DFT results

Sn4SeTe3 in Cmmm, Se(Te)^{0} defect (site 2 of 2), 32-atom cell / PBEsol / calculated E_LUMO − E_HOMO 0.000 eV
Ag2MgGeS4 (100) in I-4, 5.6 Å film / LDA (remark: doubtful: it includes the strain energy of another functional's geometry) / surface energy σ 0.51 J/m2
Sn4Ge4Se5Te3 in Pm, sheet, 1 layer / MS1 (remark: doubtful) / valence band maximum below the vacuum level 4.13 eV
Cu4AuEr in F-43m / PBEsol / lattice parameter along the a axis 7.003 angstrom; vs measured: a = 7.079 Å (AuBe5 type, 298 K, annealed at 500 C, value read from a graph, X-ray powder diffraction)
Zr5Hf3N8 in R-3m, Bi(Zr) defect (site 3 of 3), 1 in 10 / r2SCAN / substitutional energy 7.70 eV
GaAgSc in P31m / r2SCAN / lattice parameter along the a axis 7.455 angstrom / c 3.424 angstrom
PtSn2TiS8 in P2/m / rVV10 / electronic density of states near the Fermi level (within about 0.4 eV) 0.231 states/eV per atom
BaOsF6 in R-3m, K substituting for Ba, 1 in 4 / HLE16 / calculated widest band gap in the vicinity of the Fermi level 1.239 eV / calculated E_LUMO − E_HOMO 0.000 eV
Ca3Zn3Cd in Imm2 / BEEF-vdW / electronic density of states near the Fermi level (within about 0.4 eV) 0.711 states/eV per atom / mixing energy relative to Ca3Zn4 and Ca3Cd4 in the Immm structure 16.78 meV atom⁻¹
chalcopyrite ZnGeAs2 / PBEsol / calculated density 5.326 g/cc / mean nearest-neighbour distance 2.441 angstrom / lattice parameter along the a axis 5.661 angstrom / c 11.20 angstrom / average distance from Ge to its 4 nearest neighbors 2.447 angstrom; vs measured: density 5.26 g/cm³ (298 K, pycnometry), a = 5.672, c = 11.153 Å (chalcopyrite, 298 K)
SrMnF6 in R-3m, (11-20) surface, 7.1 Å film / HSE06 / calculated E_gap 5.47 eV
Mo2Ti in P-3m1 / r2SCAN+rVV10+SOC (remark: doubtful: it includes the strain energy of another functional's geometry) / E_f -0.12 eV per atom
Pt5ZrAs in P4/mmm / r2SCAN / electronic density of states near the Fermi level (within about 0.4 eV) 0.398 states/eV per atom
BiSnAu2 (11-20) in P-6m2, 8.9 Å film / r2SCAN / mean nearest-neighbour distance 2.821 angstrom / film thickness measured between the outermost atomic centers 7.050 angstrom / shortest interatomic contact 2.774 angstrom
CuAuCaGe2 in I-4m2 / AM05 / electronic density of states near the Fermi level (within about 0.4 eV) 0.316 states/eV per atom
Ga3PtBa (100) in I4mm, 8.9 Å film / PBEsol (remark: doubtful) / electronic density of states near the Fermi level (within about 0.2 eV) 0.526 states/eV per atom
Sr2Pt4Si3 in I-4m2, (100) surface, 4.1 Å film / HSEsol (remark: doubtful: it includes the strain energy of another functional's geometry) / surface energy σ 1.19 J/m2
GaV2C in R3m / MACE-MPA-0 (machine-learned potential) / G_VRH 83.53 GPa / Young's modulus E in the Hill approximation 214.1 GPa / elastic stiffness coefficient c11 307.1 GPa / elastic stiffness coefficient c12 113.8 GPa / elastic stiffness coefficient c13 115.8 GPa / elastic stiffness coefficient c33 197.5 GPa
VBa2S4 in P2_1/m / PET-OMat-S (machine-learned potential) / cell volume per atom 28.5 Å^3/atom
NiPtTa4 (101) in P4/mcc, 3.9 Å film / BEEF-vdW / electronic density of states near the Fermi level (within about 0.2 eV) 1.191 states/eV per atom
Al2BP2As in P3m1, Se(P) defect (next to 1 B), 1 in 18 / MS-PBEl (remark: doubtful: it includes the strain energy of another functional's geometry) / substitutional energy 1.14 eV
NaLaSe2 in R-3m, (11-20) surface, 13.0 Å film / HSE06 / mean nearest-neighbour distance 2.926 angstrom / film thickness measured between the outermost atomic centers 10.91 angstrom / shortest interatomic contact 2.869 angstrom
VMoNb2S8 in P-6m2 / rVV10 / elastic stiffness coefficient c13 11.56 GPa / elastic stiffness coefficient c33 55.70 GPa / elastic stiffness coefficient c44 7.30 GPa / maximum local spin moment 0.873 Bohr magnetons / polycrystalline Poisson's ratio ν (Hill average) 0.292
Sn4GaMg3 in Pmmm, H(i)^{0} defect, 32-atom cell, from the pure elements / r2SCAN / formation energy E_f 0.61 eV